DFT results

tetragonal AlAs2B (P-4m2, No. 115)
functional: WC
remark: doubtful: it includes the strain energy of another functional's geometry
energy of mixing from BAs and AlAs in the F-43m structure: 218.7 meV/atom